First-principles data

With r2SCAN+rVV10, we obtain for BiAlTeCl₄ (I4̄) (remark: without LO-TO splitting) a maximum zone-center phonon frequency (no LO-TO splitting) of 519 cm⁻¹.
With HSE06 hybrid DFT, we obtain for the O 1s photoelectron line of orthorhombic lanthanum tantalate a binding energy EB (E_VBM = 0) of 526.31 eV.